Calculated properties

When Al4PtGe in P4/mmm, No. 123 is calculated with optB88-vdW, the formation energy is -0.50 eV per atom.

We ran r²SCAN on Zn2Mg3SeTe4 in R3m, No. 160 and found that its formation energy is -0.87 eV per atom.

When AlNb2TaB8 in P6/mmm, No. 191 is calculated with PBEsol, the formation energy is -0.59 eV per atom.

We ran MACE-MPA-0 (machine-learned potential) on MgHg4S3Te2 in R3m and found that its formation energy is -0.27 eV per atom.

We ran LDA on Ge3Sn2C3 in Fmm2, No. 42 (remark: doubtful: it includes the strain energy of another functional's geometry) and found that its formation energy is 0.68 eV per atom.

We ran HSE06 on Al2Y4O in I4/mmm, No. 139 and found that its formation energy is -1.12 eV per atom.

We ran HSE06 on PdRb2O2 in Cmc21, No. 36 and found that its formation energy is -0.97 eV per atom.

When InGa5Sb3As3 in P3m1 is calculated with PBEsol, the formation energy is -0.16 eV per atom.

When SrSnSe2 in R-3m is calculated with r²SCAN, the formation energy is -1.34 eV per atom.

When Ge2C3 in C2/m is calculated with HSE06, the formation energy is 1.01 eV per atom.

We ran PBEsol on MgCu3In2 in P-3m1 and found that its formation energy is -0.01 eV per atom.

When ZnMg4S2Se3 in Imm2, No. 44 is calculated with r²SCAN, the formation energy is -1.40 eV per atom.

When GaTi4Si in I422, No. 97 is calculated with MS2 (remark: doubtful: it includes the strain energy of another functional's geometry), the formation energy is -0.49 eV per atom.

We ran LDA on RuTaZr in I4mm, No. 107 (remark: doubtful: it includes the strain energy of another functional's geometry) and found that its formation energy is -0.34 eV per atom.

When ditantalum silicide in I4/mcm, No. 140 is calculated with SevenNet-l3i5 (machine-learned potential), the formation energy is -0.56 eV per atom. Experimentally, Ta2Si (I4/mcm) has a formation enthalpy of -30.7 kcal/mol (tetragonal).

When SnVSSe3 in Cm, No. 8 is calculated with r2SCAN+rVV10, the formation energy is -0.63 eV per atom.

When NaCsSe in P4/nmm, No. 129 is calculated with LDA, the formation energy is -1.17 eV per atom.

We ran HSE06 on Ca5Bi2O2 in P4/mmm and found that its formation energy is -1.86 eV per atom.

We ran PBEsol on AlCuTi in Immm, No. 71 and found that its formation energy is -0.29 eV per atom.

We ran r2SCAN+D3(BJ) on YLu5O9 in P31m, No. 157 and found that its formation energy is -3.85 eV per atom.

When AuBaSi in P-6m2, No. 187 is calculated with LDA, the formation energy is -0.64 eV per atom.

When HIrS2 in R3m is calculated with MACE-MPA-0 (machine-learned potential) (remark: doubtful: it relaxed to a cell whose proportions differ from the given one's by over 8%), the formation energy is -0.32 eV per atom.

When Sn2ZrHfS8 in I-4m2, No. 119 is calculated with PBEsol, the formation energy is -0.86 eV per atom.

We ran r²SCAN on ScLa3S4 in Cmmm, No. 65 and found that its formation energy is -2.32 eV per atom.